{"compound": "GaIn₅Sb₆", "space_group": "P1", "system": "Pb_In defect (site 2 of 3), 1 in 15", "method": "r²SCAN", "remark": "doubtful: it includes the strain energy of another functional's geometry", "substitution energy [eV]": 1.0}
{"compound": "InNaSe₂", "space_group": "R3̄m", "system": "Hg_In defect, 1 in 7", "method": "LAK", "remark": "doubtful: it includes the strain energy of another functional's geometry", "substitution energy [eV]": 3.0}
{"compound": "FeHf₆In₂", "space_group": "P6̄2m", "system": "Ag_In defect, 1 in 6", "method": "PBEsol", "remark": "doubtful", "substitution energy [eV]": 0.9}
{"compound": "A15 Mo3Ge", "space_group": "Pm-3n", "system": "Fe substituting for Ge, 1 in 8", "method": "OFR2", "remark": "doubtful: it includes the strain energy of another functional's geometry", "substitution energy [eV]": 0.9}
{"compound": "B₄Ca₂NiRh₄", "space_group": "Fmmm", "system": "Cu_Rh defect (site 1 of 2), 1 in 12", "method": "r²SCAN", "substitution energy [eV]": 1.7}
{"compound": "cryolite-type F₆Na₃V", "system": "Mg_V defect, 1 in 4", "method": "r²SCAN", "substitution energy [eV]": -0.5}
{"compound": "Ge₅Sn₂", "space_group": "P1̄", "system": "P_Ge defect (site 2 of 5), 1 in 20", "method": "optB86b-vdW", "remark": "doubtful: it includes the strain energy of another functional's geometry", "substitution energy [eV]": 0.4}
{"compound": "Sc4BiTe3", "space_group": "I4/mmm", "system": "In substituting for Bi, 1 in 4", "method": "HSE06", "substitution energy [eV]": 0.6}